Simulation summary

r²SCAN predicts that a CaNi5Pt42(0001) slab (space group P-3m1, no. 164) has a surface energy γ of 1.34 J m⁻².
r2SCAN+rVV10 predicts that a defect chalcopyrite CdAl2Te4(102) slab (space group I-4, no. 82) has a surface energy γ of 0.55 J m⁻².
r²SCAN gives a Ca9La2O12(01-12) slab (space group P-3m1, no. 164) a surface energy γ of 1.05 J m⁻².
r2SCAN+rVV10 gives the (110) surface of Ga2Te5 (space group I4/m) a surface energy γ of 0.33 J m⁻².
r2SCAN+rVV10 gives a K3Cu(CN)4(10-11) slab (space group R3c, no. 161) a surface energy γ of 0.45 J m⁻².
r²SCAN gives a Pt8Zn(10-12) slab (space group P-3m1, no. 164) a surface energy γ of 1.70 J m⁻².
r²SCAN predicts that a TiTa3C4(100) slab (space group Pm-3m, no. 221) has a surface energy γ of 1.69 J m⁻².
r2SCAN+rVV10 gives the (10-11) surface of TlSbO3 (space group R3m) (remark: may be polar) a surface energy γ of 0.97 J m⁻².